Q: What does r²SCAN with HSE06 band edges give for N on O's site in BaGeTeO6 [P312]?
A: The (0/1+) thermodynamic transition level above the valence band edge is 1.40 eV, the (0/1+) thermodynamic transition level below the conduction band edge is 3.63 eV, the (1-/0) thermodynamic transition level above the valence band edge is 2.98 eV and the (1-/0) thermodynamic transition level below the conduction band edge is 2.04 eV.

Q: What does r²SCAN with HSE06 band edges give for a Ga self-interstitial in GaInO3 [R-3, No. 148] (remark: further charges may be stable)?
A: The (2+/3+) thermodynamic transition level above the valence band edge is 3.27 eV, the (2+/3+) thermodynamic transition level below the conduction band edge is 0.15 eV, the (1+/2+) thermodynamic transition level above the valence band edge is 3.35 eV, the (1+/2+) thermodynamic transition level below the conduction band edge is 0.07 eV, the (0/1+) thermodynamic transition level above the valence band edge is 3.40 eV and the (0/1+) thermodynamic transition level below the conduction band edge is 0.02 eV.

Q: What does r²SCAN with HSE06 band edges give for Na substituting for Sr in alpha-SrCN2 (remark: further charges may be stable)?
A: The (1-/0) thermodynamic transition level above the valence band edge is 1.27 eV and the (1-/0) thermodynamic transition level below the conduction band edge is 3.57 eV.

Q: What does HSE06 hybrid DFT give for N substituting for S in CdBiS2Br [C2/m, No. 12] (atomic position 4i: 0.08, 0, 0.76)?
A: The (1-/0) thermodynamic transition level above the valence band edge is 0.12 eV and the (1-/0) thermodynamic transition level below the conduction band edge is 2.46 eV.

Task: estimate the HSE06 hybrid DFT result for an interstitial Cu atom in monoclinic HfO2 [P21/c, No. 14].
Answer: (2+/3+) thermodynamic transition level above the valence band edge 0.58 eV, (2+/3+) thermodynamic transition level below the conduction band edge 5.10 eV, (1+/2+) thermodynamic transition level above the valence band edge 2.40 eV, (1+/2+) thermodynamic transition level below the conduction band edge 3.28 eV, (1-/1+) thermodynamic transition level above the valence band edge 4.85 eV and (1-/1+) thermodynamic transition level below the conduction band edge 0.84 eV

Task: estimate the r²SCAN+rVV10 with HSE06 band edges result for Co substituting for Cu in GaInCu2Te2Se2 [C2, No. 5] (site multiplicity 2, Wyckoff letter b, coordinates 0, 0.27, 0.5) (remark: further charges may be stable).
Answer: (0/1+) thermodynamic transition level above the valence band edge 0.45 eV and (0/1+) thermodynamic transition level below the conduction band edge 0.53 eV

Task: estimate the HSE06 hybrid DFT result for Si vacancy in AlSiP3 [Pnma].
Answer: (1+/2+) thermodynamic transition level above the valence band edge 0.56 eV and (1+/2+) thermodynamic transition level below the conduction band edge 0.31 eV

Q: What does HSE06 hybrid DFT give for interstitial Mg in Bi6MgO8(SO4)2 [C2] (remark: further charges may be stable)?
A: The (0/2+) thermodynamic transition level above the valence band edge is 2.96 eV and the (0/2+) thermodynamic transition level below the conduction band edge is 1.34 eV.

Task: estimate the PBE0 result for a vacancy of O next to a vacancy of O in InGaZnO4 [P2/m] (an ordered alloy).
Answer: (0/2+) thermodynamic transition level above the valence band edge 3.28 eV

Q: What does r²SCAN+rVV10 with HSE06 band edges give for Mg substituting for Sm in SmNaSe2 [R-3m, No. 166] (remark: 4f levels left out)?
A: The (1-/0) thermodynamic transition level above the valence band edge is 0.39 eV and the (1-/0) thermodynamic transition level below the conduction band edge is 2.15 eV.

Task: estimate the r²SCAN with HSE06 band edges result for a Na-site vacancy in Ga2Na2GeO6 [C2/m, No. 12] (remark: further charges may be stable).
Answer: (1-/0) thermodynamic transition level above the valence band edge 1.27 eV and (1-/0) thermodynamic transition level below the conduction band edge 3.88 eV

Q: What does DD-RSH-CAM give for a Cu self-interstitial in chalcopyrite CuBS2?
A: The (1-/1+) thermodynamic transition level above the valence band edge is 2.61 eV and the (1-/1+) thermodynamic transition level below the conduction band edge is 0.51 eV.